DFT results

Task: estimate the r²SCAN+rVV10 result for aminobenzene on an otherwise adsorbate-free Au(111) facet (molecular adsorption, coverage 0.86 nm⁻²) (remark: the real surface's reconstruction is left out).
Answer: length of the shortest adsorbate-to-surface N-Au bond 2.60 Å